Calculated properties

BaMgO2 [P3121] | AMSET without the carriers' screening of phonons (r²SCAN's bands fitted to HSE06's, with spin-orbit coupling) | polar optical phonon (POP) fraction of intrinsic electron scattering at 900 K: 99 % | best-to-worst-axis S²σ ratio at 900 K from AMSET, at the electron concentration that maximizes the best-axis S²σ: 1.1 | AMSET power factor at 900 K and optimal electron doping along the most favourable axis: 1.9 μW/(cm K²) | AMSET n-type conductivity at 900 K for n = 10¹⁹ cm⁻³: 8 S/cm | μe (n = 10¹⁹ cm⁻³, 900 K, AMSET): 5 cm²/(V s)
SrBiO2I [Cmcm] | AMSET without the carriers' screening of phonons (r²SCAN's bands fitted to HSE06's, with spin-orbit coupling) | polar optical phonon (POP) fraction of intrinsic electron scattering at 900 K: 98 % | best-to-worst-axis S²σ ratio at 900 K from AMSET, at the electron concentration that maximizes the best-axis S²σ: 10.9 | AMSET power factor at 900 K and optimal electron doping along the most favourable axis: 8.8 μW/(cm K²) | AMSET n-type conductivity at 900 K for n = 10¹⁹ cm⁻³: 4 S/cm | μe (n = 10¹⁹ cm⁻³, 900 K, AMSET): 3 cm²/(V s)
Al2Ge2O7 [C2/c] | AMSET without the carriers' screening of phonons (r²SCAN's bands fitted to HSE06's, with spin-orbit coupling) | polar optical phonon (POP) fraction of intrinsic electron scattering at 900 K: 99 % | best-to-worst-axis S²σ ratio at 900 K from AMSET, at the electron concentration that maximizes the best-axis S²σ: 1.2 | AMSET power factor at 900 K and optimal electron doping along the most favourable axis: 2.4 μW/(cm K²) | AMSET n-type conductivity at 900 K for n = 10¹⁹ cm⁻³: 13 S/cm | μe (n = 10¹⁹ cm⁻³, 900 K, AMSET): 8 cm²/(V s)
Lu3CuGeSe7 [P63] | AMSET without the carriers' screening of phonons (r²SCAN's bands fitted to HSE06's, with spin-orbit coupling) | polar optical phonon (POP) fraction of intrinsic electron scattering at 900 K: 92 % | best-to-worst-axis S²σ ratio at 900 K from AMSET, at the electron concentration that maximizes the best-axis S²σ: 3.5 | AMSET power factor at 900 K and optimal electron doping along the most favourable axis: 11.5 μW/(cm K²) | AMSET n-type conductivity at 900 K for n = 10¹⁹ cm⁻³: 18 S/cm | μe (n = 10¹⁹ cm⁻³, 900 K, AMSET): 11 cm²/(V s)